Calculated properties

Compound  Symmetry  System  Method  Volume per atom [Å^3/atom]
GaAl3Sb4  P-43m  -  r²SCAN+rVV10  29
Ag2 Mg1 Se4 Si1  I-42m  -  r²SCAN+rVV10  25
Pm2 Se5  Cmcm  -  r²SCAN+rVV10  24
YAl3Ge3  Cmc21  -  DFT (r2SCAN)  22
Al3 Cu1 Sb2 Te2  P-4m2  -  hybrid DFT (HSE06)  28
Ag1 La1 O1 Se1  P4/nmm  -  DFT (r2SCAN)  20
Hf2 Ir1 Mn1  Fm-3m  -  DFT (r2SCAN)  16
Pd4 Zn4 Zr3  Immm  spin-restricted  DFT (r2SCAN)  17